Computed values

[PBEsol+DMFT] monoclinic WNiO4 (#14): max. long-lived d moment (PM state) = 1.829 Bohr magnetons, largest instantaneous d-shell magnetic moment = 1.881 Bohr magnetons
[PBEsol+DMFT] hexagonal CrBa3N3(0001) slab (#176), film 5.4 angstroms in thickness: max. long-lived d moment (PM state) = 0.000 Bohr magnetons, largest instantaneous d-shell magnetic moment = 1.669 Bohr magnetons
[PBEsol+DMFT] triclinic SnVBaF6 (#1), neutral Sn self-interstitial (Sn_{i}), supercell size: 27 atoms: max. long-lived d moment (PM state) = 2.926 Bohr magnetons, largest instantaneous d-shell magnetic moment = 2.978 Bohr magnetons
[PBEsol+DMFT] tetragonal Fe2VNb (#123): max. long-lived d moment (PM state) = 0.850 Bohr magnetons, largest instantaneous d-shell magnetic moment = 1.925 Bohr magnetons
[PBEsol+DMFT] monoclinic VBa2PO7 (#8), neutral vacant O site (Va_{O}) (site 2 of 5), supercell size: 33 atoms: max. long-lived d moment (PM state) = 0.025 Bohr magnetons, largest instantaneous d-shell magnetic moment = 1.509 Bohr magnetons
[PBEsol+DMFT] rhombohedral Ru3Mn3V2 (#160), Ag replacing Ru (Ag_{Ru}) (site 2 of 3), 1-in-12 replacement: max. long-lived d moment (PM state) = 3.585 Bohr magnetons, largest instantaneous d-shell magnetic moment = 3.753 Bohr magnetons
[PBEsol+DMFT] tetragonal V2CoK2O7 (#113), F replacing O (F_{O}) (next to 2 V), 1-in-14 replacement: max. long-lived d moment (PM state) = 2.822 Bohr magnetons, largest instantaneous d-shell magnetic moment = 2.864 Bohr magnetons
[PBEsol+DMFT] B2 AlNi, Cr replacing Ni (Cr_{Ni}), 6.25% Cr doping: max. long-lived d moment (PM state) = 1.601 Bohr magnetons, largest instantaneous d-shell magnetic moment = 2.475 Bohr magnetons
[PBEsol+DMFT] Fe3Co3Ni2 (Fmmm): max. long-lived d moment (PM state) = 1.986 Bohr magnetons, largest instantaneous d-shell magnetic moment = 2.452 Bohr magnetons
[PBEsol+DMFT] NiSrF4, (010)-oriented film, film thickness ~7 Å, plane indexed on the ordered lattice (remark: not the ground state): max. long-lived d moment (PM state) = 1.928 Bohr magnetons, largest instantaneous d-shell magnetic moment = 1.946 Bohr magnetons
[PBEsol+DMFT] rhombohedral MoTi4C4N (#166), W replacing Mo (W_{Mo}), 1-in-4 replacement: max. long-lived d moment (PM state) = 0.082 Bohr magnetons, largest instantaneous d-shell magnetic moment = 1.727 Bohr magnetons
[PBEsol+DMFT] orthorhombic MoSSe (#51), 2D slab, thickness 1 layer: max. long-lived d moment (PM state) = 0.000 Bohr magnetons, largest instantaneous d-shell magnetic moment = 1.738 Bohr magnetons